Simulation summary

Crystal	Symmetry	Functional	Hole effective mass (harmonic mean over directions) [m_0]	expt.
3C-SiC	F-43m, No. 216	r2SCAN	0.477	hole mass = 0.45 m_e (3C)